We ran vdW-DF-cx on orthorhombic BaIrS2 (space group Cmcm) and found that its electronic DOS in a window of about ±0.4 eV centered on the Fermi energy is 0.507 states/eV per atom.
When the CrB-type YGe(100) surface (thickness t = 8.5 Å) is calculated with DFT-PBEsol, the electronic DOS in a window of about ±0.2 eV centered on the Fermi energy is 0.914 states/eV per atom.